{"compound": "Au2ZnSiS4", "space_group": "I-4, tetragonal", "method": "rev-vdW-DF2", "calculated band-gap energy [eV]": 0.47}